DFT results

When wurtzite AlN with Mg on 16.7% of the cation sites and Ti on 16.7% of the cation sites (stress-free, one quasi-random Al32Mg8Ti8N48 cell, single domain) is calculated with DFT (PBEsol) (remark: the same calculation in r2SCAN+rVV10 missed its lab check), the piezoelectric strain coefficient d33 is 13.5 pm/V, the piezoelectric strain coefficient d31 is -5.0 pm/V, the piezoelectric strain coefficient d15 is -2.7 pm/V and the d33,f with in-plane substrate clamping, along c is 8.43 pm/V.